First-principles data

uncoated rutile-phase TiO₂(110), ordered monolayer of the carboxylic acid C12H25NO2 (R-COOH → RCOO* + H*, R = 11-aminoundecyl, H* on a surface anion), packing density 5.23 molecules/nm², 2 per supercell by rev-vdW-DF2 (remark: not checked against measurements; sensitive to the slab's thickness; not every molecule is bonded to the surface; protons moved, so the layer isn't quite the equation's product) -> reaction energy per molecule (from the uncoated surface and the gas, negative if favourable) -2.31 eV, reaction energy per area (from the uncoated surface and the gas, negative if favourable) -12.1 eV/nm²
F* + SiH₄* → HF* + SiH₃* on Si-terminated Mo₅Si₃(110) by harmonic transition-state theory on optB88-vdW//rev-vdW-DF2 (remark: the same calculation in rev-vdW-DF2 missed its lab check on barriers; only an estimate, as no saddle converged) -> log10 of the forward rate constant in s⁻¹ (200 °C, per site at unit coverages) -1.8, log10 of the forward rate constant in s⁻¹ (300 °C, per site at unit coverages) 0.8, log10 of the forward rate constant in s⁻¹ (400 °C, per site at unit coverages) 2.6, log10 of the backward rate constant in s⁻¹ (300 °C, per site at unit coverages) 6.1
alpha-quartz GeO₂ (space group P3₁21), phosphorus dopant on a germanium site adjacent to an yttrium dopant on a germanium site, charge +1, spin 1/2, about C1 symmetry, nucleus: O with 1 Ge at 1.81 Å and 1 Y at 2.48 Å, with the most spin by HSE (remark: a lower, rearranged state exists) -> net p spin on the atom (in its PAW sphere) 0.730 electrons
Pmc21 MgZnO₂ doped with 1.3×10^21 cm^-3 Nb on Mg sites (6.25% substitution), ordered alloy supercell, periodic charge-neutral doping, pristine r2SCAN lattice constants, SOC not included by TASK on r2SCAN geometries (remark: the same calculation in HSE06 missed its lab check) -> rise of the absorption edge (undoped host with as many electrons in rigid bands) 1.032 eV, optical effective mass (undoped host with as many electrons in rigid bands) 0.515 m_e, unscreened plasma energy (undoped host with as many electrons in rigid bands) 1.88 eV